Computed values

formula; space group; system; functional; remark; result
Nb4AlGeC2; P-6m2; (11-20) face, 4.7 Å thick film; r²SCAN+D3(BJ)-ATM; -; work function 3.87 eV
CsNaHgS2; C2/m; neutral Na interstitial, 30-atom cell; DFT-LDA; -; "calculated widest gap near the Fermi level 2.024 eV; calculated gap between filled and empty levels 0.000 eV"
CuI2Br; P2_1/m; -; evGW0@r²SCAN; -; calculated band gap 1.32 eV
ScMnRh2; P4/mmm; substitutional titanium on the scandium site, 1 out of 8; r2SCAN meta-GGA; -; "density of states within about 0.4 eV of the Fermi level 0.406 states/eV per atom; spin polarisation near the Fermi level 32.23 %; net spin moment of the cell 35.67 μB; largest spin moment on one atom 4.051 μB"
In4Al2P3As3; P3m1; substitutional lead on the aluminum site (site 1 of 2), 1 out of 8; HSE06 hybrid DFT; doubtful: it includes the strain energy of another functional's geometry; substitution energy 2.00 eV
Ti2Nb2In; C2/m; (010) face, 11.1 Å thick film; r2SCAN meta-GGA; -; work function 4.15 eV
CrGe; -; thin film exposing the (10-10) face, approximately 12 Å thick, with Sn on the outermost Ge sites; r2SCAN meta-GGA; doubtful; "density of states within about 0.2 eV of the Fermi level 0.679 states/eV per atom; spin polarisation near the Fermi level 14.05 %; largest spin moment on one atom 2.401 μB"
Co3AgCu2; Pm; -; MACE-MPA-0 (machine-learned potential); -; bulk modulus 131 GPa
Ca3Ni2Zn2Sb4; P-3m1; -; PBEsol+DMFT; -; "largest lasting moment of a d shell in the paramagnet 0.303 μB; largest instantaneous moment of a d shell 0.953 μB"
CdO; Pmmn; neutral cadmium vacancy (site 2 of 2), 24-atom simulation cell; r2SCAN meta-GGA; -; "net spin moment of the cell 2 μB; largest spin moment on one atom 0.501 μB"
CdI2; -; neutral Cd vacancy in a sheet, 36-atom cell, I-rich; DFT (PBEsol); -; formation energy 1.24 eV
Ba6AgN; R-3; -; HISS; -; density of states within about 0.4 eV of the Fermi level 0.868 states/eV per atom
Hf3TiAs4; P3m1; -; r2SCAN meta-GGA; -; volume 19.2 Å³/atom
ordered PbS0.4Se0.2Te0.4; C2/m; neutral selenium-on-lead antisite (next to 2 S, 1 Se and 3 Te), 30-atom simulation cell; HSE06 hybrid DFT; -; "calculated widest gap near the Fermi level 0.718 eV; calculated gap between filled and empty levels 0.718 eV"
Hf4ZrS4Se6; Cm; -; rVV10; -; formation energy -1.45 eV/atom
YPd6Al; P4/mmm; neutral yttrium vacancy, 32-atom simulation cell; HSE06 hybrid DFT; -; density of states within about 0.4 eV of the Fermi level 0.515 states/eV per atom